At the r2SCAN shifted to the HSE06 gap level, trigonal KRaCuF6 (#149) shows an onset of direct absorption at 1 per μm of 4.29 eV, a calculated onset above band gap of 0.01 eV, an onset of direct absorption at 10 per μm of 4.29 eV, a direct absorption at 589 nm of 0.00 per μm and an efficiency of an ideal solar cell 0.5 μm thick by direct absorption of 0.0 %. According to r2SCAN+rVV10 shifted to the HSE06 gap, monoclinic Cs2HgI4 (#11) has an onset of direct absorption at 1 per μm of 2.85 eV, a calculated onset above band gap of 0.02 eV, an onset of direct absorption at 10 per μm of 3.35 eV, a direct absorption at 589 nm of 0.00 per μm and an efficiency of an ideal solar cell 0.5 μm thick by direct absorption of 6.3 %.